First-principles data

r2SCAN meta-GGA gives the (100) face of Hg2 Mg1 Se3 (space group Imm2, orthorhombic) a surface energy per unit area of 0.30 J m⁻².
r2SCAN+rVV10 predicts that C2 Hf3 O1 (space group C2/m, monoclinic) has a volume of 12.2 Å³ per atom.
r2SCAN meta-GGA gives In5 Mg1 S8 (space group R-3m, rhombohedral) a bulk elastic modulus of 68 GPa.
HSE06 hybrid DFT gives La1 Na3 O3 (space group Pm-3m, cubic) a calculated lowest direct bandgap of 2.32 eV, a ρ of 3.71 g cm⁻³ and an energy relative to competing phases of 21 meV atom⁻¹.
r2SCAN meta-GGA predicts that Ge5 Ru3 Y2 (space group Ibam, orthorhombic) has a maximum zone-center phonon frequency without the nonanalytic correction of 301 1/cm and a frequency of the lowest-lying optical mode of -57 1/cm.
r2SCAN+rVV10 gives N2 S1 Zr2 (space group P6<sub>3</sub>/mmc, hexagonal) a ρ of 5.56 g cm⁻³, an energy relative to competing phases of -187 meV atom⁻¹ and a cohesive energy of 6.97 eV/atom.
r2SCAN meta-GGA gives Ba1 Hg2 Mg3 (space group C2/m, monoclinic) a ρ of 6.20 g cm⁻³, an energy relative to competing phases of 11 meV atom⁻¹, a cohesive energy of 1.69 eV/atom and a total DOS at the Fermi energy of 0.57 per eV per atom.
Boltzmann equation in r2SCAN+U gives Mg3NiO4 (space group Pm-3m) a coherence fraction κ<sub>C</sub>/κ<sub>L</sub> at 300 K (r2SCAN+U, BTE) of 1.64 % and an average frequency-normalised phonon broadening at 300 K from r2SCAN+U Boltzmann transport calculations of 0.88 %.
the bands' velocities (r2SCAN, with PBEsol's spin-orbit correction) gives Nb2 Pt1 Te6 (space group C2/m, monoclinic) (spin-orbit: if heavy) a ħω_p (r2SCAN, incl. any SOC correction) of 2.02 eV.
Boltzmann equation in PET-OMat, on a structure that the potential relaxed and DFT didn't predicts that Mn<sub>3</sub>(AsO<sub>4</sub>)<sub>2</sub> (manganese(II) arsenate) (space group I-4, tetragonal) (temperature: 300) has a mode-averaged relative phonon linewidth ⟨Γ/ω⟩ (MLFF + BTE, 300 K) of 3.50 %, a κ<sub>C</sub>/(κ<sub>P</sub> + κ<sub>C</sub>) at 300 K (phonon BTE, ML potential) of 37.25 %, a four-phonon scattering rate normalized to the total rate for heat-carrying phonons at 300 K (BTE with MLP force constants) of 10.3 % and a phonon mean-free-path at a normalised accumulated thermal conductivity of 0.5 at 300 K (Peierls–Boltzmann equation, ML interatomic potential) of 15.8 nm.
HSE06 with spin-orbit coupling gives As2 In2 Sr1 (space group P6<sub>3</sub>/mmc, hexagonal) a ΔE<sub>g</sub> (smallest vertical gap minus band gap, HSE06 with SOC) of 0.00 eV and a HSE06 energy gap without minus with spin-orbit interaction of 0.02 eV.
r2SCAN meta-GGA predicts that Ni4 Sr3 Zn4 (space group Immm, orthorhombic) has a principal plasma energy ratio ħω_p,mid/ħω_p,max of 0.85, a solar absorption efficiency of a flat surface of 37 %, a daylight transmittance at a film thickness of 200 nm of 0.00 %, a −ε<sub>1</sub>/ε<sub>2</sub> at 555 nm of 0.36, an optical reflectivity at a wavelength of 555 nm of 61 % and a reflectance difference between polarizations at 555 nm of 2 points.